[PBEsol+DMFT] monoclinic strontium iron niobate (space group C2/m) (remark: not the ground state): maximum PM-phase persistent d-shell moment = 4.675 μB, maximum instantaneous local moment of a d shell = 4.706 μB
[PBEsol+DMFT] NiGeO3 (space group R-3), R-3 order with 62% unlike pairs (remark: not the ground state): maximum PM-phase persistent d-shell moment = 1.876 μB, maximum instantaneous local moment of a d shell = 1.910 μB
[PBEsol+DMFT] cubic Ta3MoC4 (space group Pm-3m): maximum PM-phase persistent d-shell moment = 0.173 μB, maximum instantaneous local moment of a d shell = 1.744 μB, QP mass enhancement = 1.070
[PBEsol+DMFT] orthorhombic Zr6TiV3Ag2 (space group Pmm2): maximum PM-phase persistent d-shell moment = 1.127 μB, maximum instantaneous local moment of a d shell = 2.204 μB, QP mass enhancement = 1.613
[PBEsol+DMFT] orthorhombic MnCoB2 (space group Pmc2_1), at 6 GPa: maximum PM-phase persistent d-shell moment = 0.833 μB, maximum instantaneous local moment of a d shell = 2.054 μB, QP mass enhancement = 1.754
[PBEsol+DMFT] orthorhombic PdAgCuO4 (space group Imma), +0.5% biaxial strain in the (001) plane: maximum PM-phase persistent d-shell moment = 0.459 μB, maximum instantaneous local moment of a d shell = 1.137 μB, QP mass enhancement = 1.893
[PBEsol+DMFT] orthorhombic dimolybdenum carbide, +0.5% biaxial strain in the (100) plane: maximum PM-phase persistent d-shell moment = 0.000 μB, maximum instantaneous local moment of a d shell = 1.747 μB, QP mass enhancement = 1.107
[PBEsol+DMFT] hexagonal NiWAs2 (space group P6_3/mmc): maximum PM-phase persistent d-shell moment = 0.033 μB, maximum instantaneous local moment of a d shell = 0.990 μB, QP mass enhancement = 1.116